Simulation summary

Crystal	Case	Method	Remark	NQCC C_Q for Ga-71 [MHz]	Asymmetry ηQ of the quadrupole coupling tensor
a-InGaZnO₄	Ga atom (neighbours O at 1.82, 1.83 and 1.84 Å; H at 1.60 Å; nearest metal Ga at 2.84 Å; 1.6 Å from the defect) at an O vacancy holding one H (charge -1; as H on metal; the missing O was bonded to 1 Ga and 2 Zn; nearest metals Zn at 1.9 Å, Ga at 2.0 Å, Zn at 2.1 Å, Ga at 2.6 Å and Zn at 2.9 Å)	HSE06 on r2SCAN geometries	such values missed their lab check; a learned potential made the glass; metals trap two of the electrons, and in HSE06 such forms are almost never as stable as charge +1; includes a lasting rearrangement of the glass	-8.1	0.46